Computed values

When wurtzite AlN with Sc on 25% of the cation sites ((0001) film at +2% biaxial strain, one quasi-random Al36Sc12N48 cell, lowest unconstrained path found for polarization reversal in 48 formula units) is calculated with HSE06 on r²SCAN+rVV10 geometries (remark: not checked against measurements), the switching barrier is 62.5 meV per formula unit.
We ran DFT (r2SCAN) on polar o-HfO2 with 3.12% of the cations replaced by Mg and 1.56% of the O sites left vacant as compensation ((111) epitaxial film, biaxial strain of +2%, alloy modelled by one Hf31MgO63 SQS, spatially uniform switching by oxygen transit through the metal planes, via Pbcm) (remark: not checked against measurements) and found that its switching barrier is 179.4 meV per formula unit, its energy of the reversed state relative to the start, with the dopants left in place is -2.5 meV per formula unit and its spontaneous polarization (half the charge switched along c) is 71.9 μC/cm².
We ran HSE06 on r²SCAN+rVV10 geometries on Hf0.5Zr0.5O2:(La,F) in the polar Pca2₁ phase, 12.5% cation-site La and 6.25% anion-site F (σ = 0, Hf14Zr14La4O60F4 SQS (one configuration), homogeneous P reversal through P4_2/nmc) (remark: not checked against measurements; the tetragonal structure is distorted) and found that its switching barrier is 44.3 meV per formula unit.
When polar orthorhombic (Pca21) Hf0.5Zr0.5O2 with Ce on 6.25% of the cation sites ((111) epitaxial film, biaxial strain of -3%, alloy modelled by one Hf15Zr15Ce2O64 SQS, spatially uniform switching by oxygen transit through the metal planes, via Pbcm) is calculated with r²SCAN+rVV10 (remark: not checked against measurements), the switching barrier is 115.5 meV per formula unit, the energy of the reversed state relative to the start, with the dopants left in place is 8.7 meV per formula unit, the spontaneous polarization (half the charge switched along c) is 65.7 μC/cm² and the spontaneous polarization (normal to the film) is 39.7 μC/cm².
When HfO2:(Y,F) in the polar Pca2₁ phase, 12.5% cation-site Y and 6.25% anion-site F (σ = 0, Hf28Y4O60F4 SQS (one configuration), homogeneous P reversal through P4_2/nmc) is calculated with r²SCAN+rVV10 (remark: not checked against measurements), the switching barrier is 84.2 meV per formula unit, the energy of the reversed state relative to the start, with the dopants left in place is 27.7 meV per formula unit and the spontaneous polarization (half the charge switched along c) is 47.9 μC/cm².
When wurtzite AlN doped with 41.7% Sc on the cation sites (ε = +1% (biaxial), (0001) film, Al28Sc20N48 SQS supercell, collective wurtzite-to-wurtzite inversion via the layered-hexagonal geometry) is calculated with HSE06 on r²SCAN+rVV10 geometries (remark: not checked against measurements), the switching barrier is 113.4 meV per formula unit.
When Y-doped, O-deficient Pca2_1 Hf0.5Zr0.5O2 with Y on 6.25% of cation sites and O vacancies on 1.56% (charge-compensating) plus 3.12% (uncompensated) of the O sites (stress-free, one SQS (Hf15Zr15Y2O61), homogeneous switching, polar layers become spacers and spacers become polar) is calculated with r²SCAN+rVV10 (remark: not checked against measurements; the saddle didn't fully converge; an electronic state is unsure), the switching barrier is 39.1 meV per formula unit.
When polar orthorhombic (space group No. 29) HfO2 with Sn on 6.25% of cation sites and uncompensated V_O on 3.12% of the O sublattice (0 GPa, one Hf30Sn2O62 quasirandom supercell, spatially uniform +P to −P switching, cross-plane oxygen motion through Pbcm) is calculated with DFT (PBEsol) (remark: not checked against measurements), the switching barrier is 142.5 meV per formula unit, the energy of the reversed state relative to the start, with the dopants left in place is 0.0 meV per formula unit and the spontaneous polarization (half the charge switched along c) is 66.4 μC/cm².
When GaN (wurtzite), Zn content 4.17% and Zr content 4.17% of cation sites (0 GPa, one Ga44Zn2Zr2N48 quasirandom supercell, spatially uniform +P to −P switching through P6_3/mmc) is calculated with DFT (r2SCAN) (remark: not checked against measurements), the switching barrier is 432.9 meV per formula unit, the energy of the reversed state relative to the start, with the dopants left in place is 1.1 meV per formula unit and the spontaneous polarization (half the charge switched along c) is 130.8 μC/cm².
We ran r²SCAN+rVV10 on Ge-doped o-ZrO2 (Pca2₁) at 12.5% cation substitution with clustered dopants (zero stress, Zr28Ge4O64 supercell, homogeneous switching with the polar and spacer layers exchanging roles) (remark: not checked against measurements) and found that its switching barrier is 14.1 meV per formula unit, its energy of the reversed state relative to the start, with the dopants left in place is 3.7 meV per formula unit and its spontaneous polarization (half the charge switched along c) is 35.5 μC/cm².
When polar orthorhombic (Pca21) Hf0.75Zr0.25O2 with uncompensated vacancies on 3.12% of the O sites (stress-free, one quasi-random Hf24Zr8O62 cell, lowest unconstrained path found for polarization reversal in 32 formula units) is calculated with r²SCAN+rVV10 (remark: not checked against measurements; a path that begins at a vacancy wasn't tried), the switching barrier is 55.1 meV per formula unit.
We ran DFT (PBEsol) on polar orthorhombic (Pca21) ZrO2 with Te on 12.5% of the cation sites (stress-free, one quasi-random Zr28Te4O64 cell, uniform polarization reversal with the polar and spacer layers swapping roles) (remark: not checked against measurements) and found that its switching barrier is 70.1 meV per formula unit, its energy of the reversed state relative to the start, with the dopants left in place is 6.1 meV per formula unit and its spontaneous polarization (half the charge switched along c) is 45.4 μC/cm².